| Compound | Space group | System | Method | Result |
|---|---|---|---|---|
| GeBiInTe4 | I-4m2, no. 119 | at 8 GPa | PBE | unit-cell edge length a 5.887 Å; c-axis lattice parameter 11.43 Å; D_calc 7.602 g/cm^3; mean NN distance 2.857 Å; shortest In–neighbor distance in the first coordination shell 2.946 Å; longest In–X distance (X = first-shell neighbor) 2.969 Å |
| BaTiTe2H2 | Pmm2 | +2.25% biaxial strain in the (100) plane, other dimensions held | PBE | lowest ω_opt(Γ) (< 0 if imaginary) 56.96 cm-1 |